DFT results

[r2SCAN+rVV10] zinc blende Al0.75Sc0.25N with Gd on 4.17% of the cation sites, stress-free, one quasi-random Al34Sc12Gd2N48 cell: effective coordination number of nitrogen = 3.8, mean interatomic distance from N to its bonded neighbors = 1.944 Å
[CCSD(T)//ωB97X-D3(BJ)] gaseous ZnBr2, name: zinc dibromide: first vertical ionization energy = 10.85 eV
[r2SCAN+rVV10] AlMe3 adsorbed on α-cristobalite SiO2(101) with 4.9 OCH3 per nm², coverage 0.61 per nm², intact (remark: at best metastable, as a reacted form is lower in r2SCAN+rVV10): adsorbate charge state from Bader charge analysis (net charge, electron gain negative) = 0.03 e, shift in the local vacuum level above the surface upon adsorption = 0.63 eV
[HSE06-D3(BJ)//r2SCAN+rVV10] amorphous Al2O3 with 7.2 OH per nm², reaction [C2H5O]* + Mo(NtBu)2(NMe2)2 → NMe2* + [C2H5O]Mo(NtBu)2(NMe2) (Mo(NtBu)2(NMe2)2 = bis(tert-butylimido)bis(dimethylamido)molybdenum) at a full inhibitor layer of ethanol (bound by EtOH + OH* → C2H5O* + H2O; 5.4 per nm²), less one molecule per cell,, 1.11 nm² cell (remark: not checked against measurements; one patch of a glass that a learned potential made; the slab has a lower form): overall energy change of reaction from isolated reactants to isolated products = 0.40 eV
[PBEsol on r2SCAN+rVV10 geometries] rutile TiO2–SiO2 with (101) superlattice ordering, 1 and 3 cation planes in turn, stress-free, space group P21, the ideal rutile cell's axes (remark: this method missed its lab check): ε∞ along a = 4.61, high-frequency relative permittivity ε∞ in the b direction = 4.66, optical-frequency dielectric constant for E ∥ c = 4.79
[r²SCAN] hexagonal GaN (gallium nitride) (space group P6_3mc), wurtzite structure, under a constant hydrostatic pressure of 8 GPa, in shear on (0001) along [1-100], other stresses relaxed, stress and strain counted from the hydrostatic state: length of the most stretched Ga–N bond at 17.5% shear strain = 1.955 Å, length of the most stretched Ga–N bond at 21% shear strain = 1.967 Å, length of the most stretched Ga–N bond at 24.5% shear strain = 1.983 Å, length of the most stretched Ga–N bond at 28% shear strain = 2.003 Å, length of the most stretched Ga–N bond at 31.5% shear strain = 2.034 Å, length of the most stretched Ga–N bond at 35% shear strain = 2.088 Å
[HSE06] α-gallium oxide (space group R-3c), W_Ga center: upper limit of the stable charge-state range = 3 e, lowest stable charge state = 0.00 e
[r2SCAN+rVV10//rev-vdW-DF2] breakdown of Ru(PF2)(PF3) already adsorbed on ruthenium (0001) into Ru(PF3)* and PF2* (remark: this method puts whole depositions too far uphill; a bond is so stretched that an adsorbate may be little more than its pieces; a ligand is bound by another atom than usual): ΔE_rxn (species adsorbed separately) = -0.03 eV
[ωB97M-V/C-PCM//B3LYP-D4] aqueous cleavage of the Si-F bond of Si(OSiH3)3-F (a cluster model of fluorinated SiO2) by water (helped by F⁻), 3 further explicit waters, etchant at 1 mol/L, associative path (remark: this method missed its lab check; the change with temperature is unreliable): decadic logarithm of the Eyring–Polanyi rate per bond in s⁻¹ at 80 °C with etchant at 1 mol dm⁻³ = 2.9
[HSE06 ΔSCF on r2SCAN geometries] low-density non-crystalline InGaZnO4 (mass density 4.75 g/cm³), Ga atom (neighbours O at 1.83, 1.85 and 1.86 Å; H at 1.69 Å; nearest metal In at 2.97 Å; 1.69 Å from the defect) at an O vacancy holding two H (charge +2; as one H on metal and a hydroxyl; the missing O was bonded to 2 In, 1 Ga and 1 Zn; nearest metals Ga at 1.9 Å, In at 2.2 Å, In at 2.6 Å, Zn at 2.6 Å and Zn at 3.5 Å) (remark: not checked against measurements; a learned potential made the glass; without the cell's charged background, about 0.2 eV higher per unit of positive charge): Ga 2p XPS binding energy shift vs. the mean over Ga atoms in the defect-free film = 0.48 eV
[r2SCAN+rVV10] bare molybdenum(110), reaction BuCN → C5H8N* + H* (by C-H scission; BuCN = pentanenitrile), 1.12 nm² cell: C–H separation at the saddle point for the bond that breaks = 1.61 Å, lower limit of the transition-state imaginary frequency = 1043 1/cm, zero-point correction to the activation energy measured from the separated reactants = -0.21 eV
[r²SCAN] BeO (space group P63mc), I2 stacking fault on (0001), under 2% compressive biaxial strain in the plane (remark: not checked against measurements): fault energy per unit area = 55.0 mJ/m²
[PBEsol (partly with r2SCAN force constants) + T-matrix and Boltzmann transport] monoclinic zirconia, Zn_Zr center, charge -2, no free-carrier scattering, 1e20 defects/cm³, axes a < b < c (remark: the same calculation in r2SCAN missed its lab check on dopants that give free carriers; the defect's scattering is probably a little low; the host's anharmonic force constants fit less well than usual): lattice thermal conductivity κ_lat in the [100] direction at 300 K = 8.19 W/m·K, lattice thermal conductivity along the b axis at 300 K = 9.60 W/m·K, κ_lat normal to the ab plane at 300 K = 7.43 W/m·K
[optB88-vdW//rev-vdW-DF2] Al(Me-amd)(C2H5) adsorbed on Al/Co-terminated CoAl(110), Me-amd: N,N'-dimethylacetamidinate (remark: the same calculation in rev-vdW-DF2 missed its lab check): E_f (vs. Al(s), CH4(g), NH3(g), H2(g)) = 2.52 eV
[HSE06 ΔSCF] SiO2 on Si(001) (model 3), Si atom (bonded to 2 O at 1.64 to 1.65 Å and 2 Si at 2.32 to 2.34 Å; 0.7 Å from the defect's centre; 0.9 Å into the Si from the interface) at a regular Si-Si bond with added H (charge 0; spin moment 1 μB; 0.5 Å into the Si from the interface) in a stack (remark: atoms' shifts narrowly missed their lab check; one small model of the interface; the mean of any spin-split line; the passivant doesn't stay bonded at the defect; the named bond stays whole, and another breaks; the frozen core made Si's shifts 12% too large in test molecules): ΔEB(Si 2p) referenced to the mean EB inside the Si without the defect = 1.76 eV
[HSE06] V_O defect in the interface region of a-HfO2 on a-InGa3Zn2O8, 4.4 Å into the amorphous HfO2 from interface 1, at a site bonded to 3 Hf (remark: one site in one model; the defect moves or rebonds away from this site): total spin magnetic moment (q = +2) = 0.00 μB, shortest Hf-Hf distance across the vacancy in charge state +2 = 3.12 Å
[scalar-relativistic ωB97M-V] an isolated pair of neutral C and In atoms, lowest electronic state found, head-on collision, by centre-of-mass energy (remark: not checked against measurements): internuclear separation at closest approach for E = 1 eV = 1.629 Å, internuclear separation at closest approach for E = 3 eV = 1.529 Å, internuclear separation at closest approach for E = 10 eV = 1.336 Å, internuclear separation at closest approach for E = 30 eV = 1.106 Å, internuclear separation at closest approach for E = 100 eV = 0.842 Å, internuclear separation at closest approach for E = 300 eV = 0.630 Å
[LAK + Boltzmann transport with a constant mean free path] hexagonal barium titanium selenide, r2SCAN structure (remark: not checked against measurements; without dispersion, so weakly bound layers or chains may lie too far apart; its Fermi surface is small, so slight doping could change this greatly): [ρ(B) − ρ(0)]/ρ(0) (orbital, B ⊥ J, mean of three axes, Bλ = 100 T nm) = 6.5 %, [ρ(B) − ρ(0)]/ρ(0) (orbital, B ⊥ J, mean of three axes, Bλ = 1000 T nm) = 140 %, orbital Δρ/ρ (B ∥ I, three-axis average, Bℓ = 100 T nm) = 3.1 %, orbital Δρ/ρ (B ∥ I, three-axis average, Bℓ = 1000 T nm) = 36 %
[r²SCAN] tetragonal NbAl3 (niobium trialuminide) (space group I4/mmm), D022 structure, in tension along [110], other stresses relaxed: dilatation at 15% applied strain in tension = 10.9 %, dilatation at 17.5% applied strain in tension = 12.5 %, dilatation at 20% applied strain in tension = 14.0 %, dilatation at 22.5% applied strain in tension = 15.3 %, dilatation at 25% applied strain in tension = 15.4 %
[rev-vdW-DF2] SiH3CH3(ads) → CH3(ads) + SiH3(ads) on mixed-terminated (Co/Si) CoSi(100) (remark: not checked against measurements): ΔE_rxn (species adsorbed separately) = -0.07 eV
[ωB97M(2) with measured sublimation enthalpies] reaction RhCl(CO)2(g) → Rh(s) + 1/2 Cl2(g) + 2 CO(g) (remark: the same calculation in ωB97M-V missed its lab check): reaction enthalpy at 298 K = 0.73 eV
[r2SCAN-D4//ωB97X-D3(BJ)] dissociative electron attachment to gas-phase Ru(OAc) giving Ru⁻ + OAc (remark: not checked against measurements; an atom's spin-orbit lowering may be too small): thermodynamic energy threshold E_thr at 0 K = 2.49 eV
[r2SCAN with HSE06 band edges] bixbyite indium oxide, Sr_In center, on the 8a site with 6 O neighbours at a mean 2.18 Å, with the pure elements as reservoirs (remark: not checked against measurements): formation energy with the Fermi level at midgap = 0.00 eV, ground-state defect charge for EF − EV = Eg/2 = -1 e
[rev-vdW-DF2 on r2SCAN+rVV10 geometries] amorphous Y2Si2O7, reaction Y-O + H2O → Y-OH + H-O of one molecule with one Y-O bond, at one 2.32 Å bond picked for a low transition state, with the attacked Y bonded to 8 O, and the leaving O to 1 Si and 2 Y at angles of 100° and 163° to the bond (remark: not checked against measurements; a learned potential made the glass; other bonds change too; the search is unsure in glasses with a metal): encounter complex energy relative to the infinitely separated molecule and glass = -1.52 eV